Simulation summary

[r2SCAN+SOC] Nb₃Fe₈Sn (P3m1): magnetocrystalline anisotropy K = -0.24 MJ/m³, magnetocrystalline anisotropy (MCA) = -0.032 meV per magnetic atom, spin contribution to the magnetization = 1.21 T
[r2SCAN] PdAu (P2/m): closest Pd–Au contact distance = 2.81 Å
[r2SCAN] Sc₃Pt₃Al₂ (P6₃/mcm): DOS(E_F) (with SOC) = 0.62 per eV per atom, SOC-corrected cohesive energy = 5.49 eV per atom
[r2SCAN] Zr2Co2Ir2ZnAl (P-4m2), 193Ir Mössbauer spectrum: iridium isomer shift referenced to metallic iridium = 1.05 mm/s